Calculated properties

Ru (#194), in shear on (10-10) along [-12-10], other stresses relaxed / r2SCAN / shear-induced dilatation at 1.4% shear strain 0.0 % / shear-induced dilatation at 3.5% shear strain 0.1 % / shear-induced dilatation at 7% shear strain 0.3 % / shear-induced dilatation at 10.5% shear strain 0.7 %
substitutional Zn on the Sn site in a freestanding puckered SnS monolayer / HSE06 (remark: not checked against measurements) / formation energy when neutral (from hcp Zn and α-Sn) -0.37 eV
polar orthorhombic (Pca21) Hf0.5Zr0.5O2 with La on 6.25% of the cation sites, Si on 3.12% of the cation sites and compensating vacancies on 1.56% of the O sites, stress-free, one quasi-random Zr15Hf14La2SiO63 cell / HSE06 (remark: not checked against measurements) / unit-cell parameter a 5.281 Å / lattice parameter b 5.082 Å / unit-cell edge c 5.140 Å
clean Si(001)-(2×1), reaction SiH2Cl2(g) → SiHCl2* + H* (dissociative adsorption) at neighbouring atoms of two dimers in one row (bare Si and bare Si), 2.36 nm² cell / r2SCAN+rVV10 (remark: the path was followed in a higher electronic state) / ZPE(product) − ZPE(separated reactants) 0.02 eV
amorphous InGaZnO₄, O atom (bonded to 2 In and 1 Ga; 2.97 Å from the defect) at an O vacancy (charge +2; the missing O was bonded to 1 In and 3 Zn; nearest metals Zn at 2.0 Å, Zn at 2.1 Å, In at 2.3 Å, Zn at 2.6 Å and In at 3.2 Å) / r2SCAN (remark: not checked against measurements; a learned potential made the glass; without the cell's charged background, about 0.2 eV higher per unit of positive charge; with the core hole its sign may differ) / initial-state O 1s core-level binding energy shift relative to the O average in the defect-free film 0.37 eV / initial-state O 1s core-level binding energy shift relative to the same atom in the defect-free structure 0.22 eV
bare TiN(100), surface Ti atom (bonded to 5 N, and to N of the adsorbate; 0.1 Å below the adsorbate-free surface's top heavy atom) beside intact adsorbed trimethyl(pyrrolidino)silane, coverage 0.86 per nm² / r2SCAN on r2SCAN+rVV10 geometries / Ti Bader charge (ground state) 1.85 e / atoms-in-molecules (AIM) charge on Ti with the core vacancy present and its charge counted 1.47 e
gas-phase reaction Mo(MeCp)(CO)(NO) + SiH3OH → MoH(OSiH3)(MeCp)(CO)(NO), second reactant: a molecular model of a lone silanol, in its smallest model; surface modeled: silica / ωB97X-D3(BJ) / entropy of reaction at 298 K and 1 bar -178.8 J/(mol K) / zero-point energy correction to the reaction enthalpy 0.1 kJ mol⁻¹
F on O's site in amorphous In-Ga-Zn oxide (In:Ga:Zn = 1:3:2), at an O site originally bonded to Ga at 1.84 Å, Zn at 1.98 Å, Ga at 2.01 Å, Zn at 2.16 Å / HISS (remark: a learned potential made the glass; not checked against measurements; one site in one model) / (+/−) thermodynamic transition level below the conduction band edge -0.27 eV
Nb-substituted SrHfO₃ perovskite (2 Nb replacing Hf, 1 Sr vacancy, 8-f.u. cell), lowest arrangement found, stress-free, space group P1, pseudocubic axes a ≤ b ≤ c / LDA (remark: the same calculation in r2SCAN+rVV10 missed its lab check; the cell is polar, so this may be a frozen ferroelectric's response) / frequency of the a-polarised soft phonon 170 cm⁻¹ / soft-mode wavenumber along b 178 cm⁻¹ / c-axis soft-mode frequency 175 cm⁻¹ / fraction of the a-axis ionic permittivity due to the soft mode 0.14 / soft-mode share of the b-axis lattice permittivity 0.13 / relative contribution of the soft mode to the lattice dielectric constant along c 0.11
a free-standing (101) film of 8 cation layers cut from polar orthorhombic (Pca21) ZrO2, polar axis c, with 1 × (3 O replaced by 2 N) on each face per 37 Å² cell, faces named by its polarization as cut / one-shot HSE06 on r2SCAN+rVV10 orbitals and geometries (remark: not checked against measurements; the film left that phase as it relaxed, and what it became depends on the search; the k-mesh can miss a band edge) / ionisation energy EI on the P+ side 5.84 eV / IP on the negative side of the polarization 5.89 eV / Eea (positively polarised face) 1.53 eV / electron affinity (negative polarization face) 1.57 eV / theoretical bandgap (counting any surface states) 4.32 eV
amorphous porous organosilicate (SiCOH) with a 2:3 molar ratio of methyl groups to silicon (Si₂₇C₁₈O₄₅H₅₄ structural model), one H2O molecule, at one cell's bottleneck, centred 2.07 Å from the nearest atom of the undisturbed glass, closest contact H to O 1.98 Å / r2SCAN+rVV10 (remark: this method missed its lab check on average over such films; the glass is a bond-switching model) / activation energy of permeability (peak of the lowest-barrier path across the glass, gas-phase reference) -0.33 eV / overall diffusion barrier along the optimal minimum-energy path (MEP) through the glass, referenced to the lowest-energy site 0.13 eV / zero-point energy (ZPE) correction to the energy barrier for permeation 0.09 eV
shorted capacitor of wurtzite Al0.67Sc0.33N (0001) on Pt(111) and under Ti-ended TiN(111), 8 cation planes thick, ordered alloy with zigzag chains of the rarer cation, fcc Pt and rock-salt TiN strained to fit the film, abrupt single-domain model / PBEsol with a finer k-mesh on r2SCAN+rVV10 geometries (remark: not checked against measurements; the top electrode is strained by up to 5.6%) / [E(P↑) − E(P↓)]/A 2.95 J m-2
gaseous CrO2(OH), name: hydroxodioxochromium / ωB97M-V//ωB97X-D3(BJ) (remark: spin-contaminated) / energy change of the anion on relaxation from the neutral geometry -0.45 eV
an O vacancy in a stack of amorphous Al2O3 between W(110) electrodes with 6.2 more O per nm², 7.9 Å from the electrode's outer plane at interface 2, in the amorphous Al2O3, at a site bonded to 3 Al, 8.8×10¹³ per cm² / HSE06 (remark: one site in one model) / q at EF of the electrode 2 e / closest Al-Al approach across the vacancy 3.10 Å
amorphous In-Ga-Zn-O (In:Ga:Zn = 1:2:1), Zn atom (bonded to 5 O; 3.71 Å from the defect) at interstitial H (charge -1; as a hydroxyl; nearest metals In at 2.5 Å, In at 2.6 Å, In at 2.6 Å, Ga at 2.9 Å and In at 3.0 Å) / r2SCAN (remark: such values missed their lab check; a learned potential made the glass; it may ionize in a larger cell; metals trap two of the electrons, and in HSE06 such forms are almost never as stable as charge +1; includes a lasting rearrangement of the glass) / ⁶⁷Zn quadrupolar coupling constant C_Q -12.6 MHz / asymmetry parameter η of the electric field gradient tensor 0.86
SiC (#186), Na interstitial at the Si-core 30° basal Shockley partial dislocation, 4H polytype, Burgers vector 1/3⟨1-100⟩, line along ⟨11-20⟩, glide plane (0001), core structure: glide set, with its core atoms paired along the line, one defect per 12.3 Å of line / HSE06 on r2SCAN geometries (remark: the same calculation in r2SCAN missed its lab check in Si) / Eb to the dislocation (q = +1, Eb > 0 attractive) 2.61 eV